DFT results

r2SCAN meta-GGA predicts that a Cd atom occupying an In lattice site (Cd_In) in Mg8Ag2In (Imm2) (1/4 substitution) has a unit-cell edge length a of 4.741 Å, a lattice parameter b of 14.14 Å, a lattice parameter c of 6.901 Å, an avg. dopant–NN distance (9 neighbors) of 2.948 Å and a relative variation of the volume per atom of -0.293 %. DFT (PBEsol) gives FeCoNiGa (I-4m2) a unit-cell edge length a of 3.696 Å and a lattice parameter c of 6.580 Å. TASK predicts that a neutral Ag interstitial in LiCa2AgCl6 (R3) (30-atom cell) has a maximum local spin moment of 0.201 Bohr magnetons. HSE06 hybrid DFT gives a B atom occupying a C lattice site (B_C) in monoclinic BaCO3 (1/8 substitution) a unit-cell edge length a of 4.598 Å, a lattice parameter b of 5.267 Å, a lattice parameter c of 7.032 Å, an avg. dopant–NN distance (3 neighbors) of 1.356 Å and a relative variation of the volume per atom of 0.531 %. SevenNet-0 (machine-learned potential) gives a Ni atom occupying a Co lattice site (Ni_Co) in Be4CoAl (F-43m) (1/8 substitution) a ΔE_sub of 0.19 eV. vdW-DF2 predicts that a Te atom occupying a Se lattice site (Te_Se) (site 1 of 3) in ordered Cd0.25Hg0.75Se (Pmn21) (1/16 substitution) (remark: doubtful: it includes the strain energy of another functional's geometry) has a ΔE_sub of 0.18 eV. SOGGA predicts that a Ga atom occupying a Zn lattice site (Ga_Zn) in Nb3Zn (Pm-3n) (1/8 substitution) has an average DOS within approximately ±0.4 eV of the Fermi level of 1.239 states/eV per atom. r2SCAN+D3(BJ)-ATM gives Ba2WInO6 (Fm-3m) an average DOS within approximately ±0.4 eV of the Fermi level of 0.591 states/eV per atom. r2SCAN meta-GGA predicts that a neutral Ni vacancy defect (Vac_Ni) (site 5 of 5) in CrNi14Cu (P4/mmm) (32 atoms/cell) has an average DOS within approximately ±0.4 eV of the Fermi level of 1.167 states/eV per atom, a spin polarisation in the vicinity of the Fermi level of -46.64 %, a total magnetic moment per cell of 23.68 Bohr magnetons and a maximum local spin moment of 2.834 Bohr magnetons. DFT (PBEsol) gives a (001)-cut slab of KNaZnSe2 (thickness ≈ 8 Å, indices referred to the ordered cell, S substituted for the outermost Se) a nearest-neighbor distance averaged over all atoms of 2.561 Å, a height difference Δz between the highest and lowest atoms of 6.142 Å and a nearest-neighbor distance between a substituted site and the rest of the film of 2.170 Å. HISS gives a 2D sheet of YZnPS (R-3m) (1 monolayer) an electron band mass of 0.27 mₑ. DFT (PBEsol) predicts that Mo2GaB (P63/mmc) has an E_form of -0.28 eV/atom. r2SCAN meta-GGA gives a Bi dopant on an Al site (site 1 of 2) in D022 VAl3 (sublattice concentration 1/27) a ΔE_sub of 3.44 eV. DSH gives a neutral O vacancy defect (Vac_O) (3-fold site) in Lu2Ti2O7 (C2/m) (33 atoms/cell) a theoretical widest gap in the density of states around EF of 3.910 eV and a theoretical E_gap (HOMO-LUMO) of 3.310 eV. HSE06 hybrid DFT gives ordered Cd0.2Zn0.8S0.6Te0.4 (Imm2) an E_form of -0.74 eV/atom. DFT (PBEsol) predicts that CoCu6Al (Pmmm) has an average DOS within approximately ±0.4 eV of the Fermi level of 0.515 states/eV per atom and a maximum local spin moment of 1.194 Bohr magnetons.